Crystal  Space group  Theory  Result
Cs2MoC2O4S5  Pna2_1  DFT (r2SCAN)  field gradient Vzz (Mo) 3.92 ×10²¹ V/m²; field gradient's asymmetry (Mo) 0.39; quadrupole coupling size (Mo) 2.08 MHz; highest NQR line (Mo) 0.607 MHz
CaGe3Se4  Pm  r2SCAN+rVV10  shear modulus 21.9 GPa; Young's modulus 55.6 GPa; Poisson ratio 0.27; density 4.94 g/cm³; hydrostatic bulk modulus 37.9 GPa; universal anisotropy index 3.7
Ti13Te24  P-1  r2SCAN+rVV10  states at the Fermi level per eV per atom of its element (Ti 3d) 1.11; states at the Fermi level per eV per atom of its element (Te 5s) 0.008; states at the Fermi level per eV per atom of its element (Te 5p) 0.15
CaCuF6  P-1  DFT (r2SCAN)  energy above hull 60 meV/atom; cohesive energy 3.78 eV/atom; density 3.59 g/cm³